Simulation summary

- hexagonal TiMo₃Ru₄ (space group P6̄m2): OFR2 density of electronic states g(E) within roughly 0.2 eV on either side of the Fermi level 1.107 states/eV per atom
- tetragonal TiCoAgCu (space group P4mm), P = 4 GPa: HSEsol density of electronic states g(E) within roughly 0.2 eV on either side of the Fermi level 0.699 states/eV per atom, average electron speed at the Fermi level 2.724 10⁵ m/s
- SrPb2Bi (space group P4/mmm), +1.6% biaxial strain in the (110) plane, other dimensions held: DFT (LDA) (remark: doubtful) density of electronic states g(E) within roughly 0.2 eV on either side of the Fermi level 0.565 states/eV per atom
- hexagonal lanthanum aluminum germanide (space group P6/mmm): DFT-HSE06 density of electronic states g(E) within roughly 0.2 eV on either side of the Fermi level 0.249 states/eV per atom
- alpha-tantalum: vdW-DF3-opt1 density of electronic states g(E) within roughly 0.2 eV on either side of the Fermi level 1.344 states/eV per atom, average electron speed at the Fermi level 6.062 10⁵ m/s
- tetragonal BaSr₂Ga (space group P4mm): MS2 density of electronic states g(E) within roughly 0.2 eV on either side of the Fermi level 0.719 states/eV per atom, average electron speed at the Fermi level 3.218 10⁵ m/s
- orthorhombic Ti₃Ir₂CuGaAl₂ (space group Amm2): GAM density of electronic states g(E) within roughly 0.2 eV on either side of the Fermi level 0.504 states/eV per atom
- tetragonal InSn (space group P4/mmm): optB88-vdW density of electronic states g(E) within roughly 0.2 eV on either side of the Fermi level 0.558 states/eV per atom, average electron speed at the Fermi level 10.31 10⁵ m/s
- tetragonal Mg₂YAu₂ (space group I4/mmm): DFT (LDA) density of electronic states g(E) within roughly 0.2 eV on either side of the Fermi level 0.495 states/eV per atom, elastic tensor component C11 91.01 GPa, elastic tensor component C12 97.72 GPa, elastic tensor component C13 77.35 GPa, elastic tensor component C33 170.7 GPa, elastic tensor component C44 30.78 GPa
- orthorhombic Co₂RhAl₃ (space group Cmmm): r²SCAN+rVV10 density of electronic states g(E) within roughly 0.2 eV on either side of the Fermi level 0.356 states/eV per atom
- PtZn2Cu (space group Cmmm): DFT-r2SCAN density of electronic states g(E) within roughly 0.2 eV on either side of the Fermi level 0.296 states/eV per atom, average electron speed at the Fermi level 8.486 10⁵ m/s, intraband plasma frequency ωp (isotropic average) 7.162 eV, direction-averaged resistivity scaling figure of merit (ρ0λ) 9.860 10⁻¹⁶ Ω m²
- tetragonal Ga₄Si (space group I4/m): DFT-r2SCAN density of electronic states g(E) within roughly 0.2 eV on either side of the Fermi level 0.376 states/eV per atom, intraband plasma frequency ωp (isotropic average) 12.42 eV, intraband plasma frequency ωp (E ∥ ab) 12.80 eV, ωp ∥ c 11.61 eV, direction-averaged resistivity scaling figure of merit (ρ0λ) 5.456 10⁻¹⁶ Ω m², basal-plane ρλ 5.168 10⁻¹⁶ Ω m²
- hexagonal Ni₆GeSi₂ (space group P6̄): DFT-HSE06 density of electronic states g(E) within roughly 0.2 eV on either side of the Fermi level 0.222 states/eV per atom
- Ti2RhCuAl2 (space group P-6m2): DFT-r2SCAN density of electronic states g(E) within roughly 0.2 eV on either side of the Fermi level 0.797 states/eV per atom, intraband plasma frequency ωp (isotropic average) 3.973 eV, intraband plasma frequency ωp (E ∥ ab) 2.822 eV, ωp ∥ c 5.605 eV, direction-averaged resistivity scaling figure of merit (ρ0λ) 10.58 10⁻¹⁶ Ω m², basal-plane ρλ 20.88 10⁻¹⁶ Ω m²
- monoclinic iron chromium sulfide (space group C2/m), P = 12 GPa: DFT-r2SCAN density of electronic states g(E) within roughly 0.2 eV on either side of the Fermi level 0.492 states/eV per atom
- trigonal Mg₂Au₃Sb (space group P3̄m1): vdW-DF-cx density of electronic states g(E) within roughly 0.2 eV on either side of the Fermi level 0.302 states/eV per atom